Calculated properties

Compound & Symmetry & Functional & Remark & ΔEf [eV per atom] & experiment \\
\hline
monoclinic YAlTaNbO8 & P2 & PBEsol & - & -3.09 & - \\
tetragonal CuGaO2 & P4mm & SevenNet-l3i5 (machine-learned potential) & doubtful: it includes the strain energy of another functional's geometry & -0.78 & - \\
tetragonal GeSi5N8 & I-4 & PBEsol & doubtful: it includes the strain energy of another functional's geometry & -1.00 & - \\
monoclinic Na4InFe3O8 & C2/m & PBE+U & - & -1.84 & - \\
tetragonal LaOI & P4/nmm & PBE & doubtful: it includes the strain energy of another functional's geometry & -2.85 & - \\
tetragonal K3Cd2Cl7 & I4/mmm & r²SCAN & doubtful: it includes the strain energy of another functional's geometry & -1.78 & - \\
tetragonal LaAu2Si2 & I4/mmm & PBE & - & -0.67 & - \\
monoclinic In7AlP6Sb2 & Pm & r²SCAN & - & -0.32 & - \\
orthorhombic Pb2TiHfO6 & Amm2 & optB86b-vdW & doubtful: it includes the strain energy of another functional's geometry & -2.68 & - \\
tetragonal WMoO6 & P4/mmm & PBEsol & - & -2.07 & - \\
trigonal Zn5HgTe6 & P3m1 & LDA & - & -0.35 & - \\
rhombohedral In2TeSe & R3m & PET-OMAD-S+D3(BJ) (machine-learned potential) & - & -0.30 & - \\
trigonal Cd3S2Se & P3m1 & PBE & - & -0.62 & - \\
rhombohedral Ga4PAs2Sb & R3m & vdW-DF-cx & - & -0.25 & - \\
Ga2GeSiO7 & Cm & SevenNet-0+D3(BJ) (machine-learned potential) & - & -2.10 & - \\
BaIn4Si3 & P4/mmm & PBE & - & 0.02 & - \\
Ge2HfZrO6 & P4/mmm & MACE-MPA-0 (machine-learned potential) & - & -2.20 & - \\
trigonal Zr2NbN3 & P-3m1 & SevenNet-l3i5 (machine-learned potential) & - & -1.45 & - \\
monoclinic Y3Sc2InN6 & P2/m & LAK & doubtful: it includes the strain energy of another functional's geometry & -1.57 & - \\
orthorhombic MnFe2Ni3 & Pmmm & MACE-MPA-0 (machine-learned potential) & - & -0.05 & - \\
tetragonal HfZr3O8 & P-4m2 & PBEsol & doubtful: it includes the strain energy of another functional's geometry & -3.56 & - \\
SnGeScSb3Te8 & Pm & PET-OMat-S (machine-learned potential) & - & -0.16 & - \\
hexagonal NiSi & P6_3/mmc & PBE & - & -0.40 & NiSi (Pnma): formation enthalpy = -20.5 kcal/mol (298 K) \\
hexagonal Na6CS & P-6m2 & PET-OMat-S (machine-learned potential) & - & 0.13 & - \\
monoclinic VMo3N2 & C2/m & PBE & - & -0.47 & - \\
MnCo3 & Pm-3m & LDA & doubtful: it includes the strain energy of another functional's geometry & 0.21 & - \\
trigonal InGaAl4N6 & P3m1 & PBEsol & - & -1.06 & - \\
IrNiSi & F-43m & PBEsol & - & -0.02 & - \\
Co2PtSi6 & P-3m1 & PET-OMat-S (machine-learned potential) & - & -0.45 & - \\
trigonal MoWNi & P3m1 & PBEsol & - & 0.28 & - \\
trigonal Ga2Al2N3Sb & P3m1 & PET-OMat-S (machine-learned potential) & - & -0.68 & - \\
orthorhombic BaCaHf2O6 & Pmm2 & PBEsol & doubtful & -3.43 & - \\